DFT results

| formula | space group | measured | theory | remark | energy of formation [eV/atom] |
|---|---|---|---|---|---|
| chalcopyrite AgInSe2 | I-42d | formation enthalpy = -241.8 kJ/mol | DFT (PBE) | - | -0.4 |
| HfCl4 | P2/c | formation enthalpy = -239 kcal/mol | MACE-MPA-0+D3(BJ) (machine-learned potential) | - | -2.1 |
| Pb4Hf3ZrO12 | I4mm | - | SevenNet-0 (machine-learned potential) | - | -2.6 |
| In3Al4GaAs8 | Amm2 | - | DFT (PBEsol) | doubtful: it includes the strain energy of another functional's geometry | -0.3 |